LaPt2Ge (space group Cmcm), (001) surface, 12.5 Å film
functional: r2SCAN meta-GGA
mean NN distance: 2.589 Å
distance between the top and bottom atomic planes of the slab: 11.13 Å
shortest interatomic distance: 2.425 Å

AlAg2Au5 (space group Pbam), (1 0 0)-oriented surface, slab thickness = 14.0 Å
functional: DFT (PBEsol)
mean NN distance: 2.674 Å
distance between the top and bottom atomic planes of the slab: 13.17 Å
shortest interatomic distance: 2.579 Å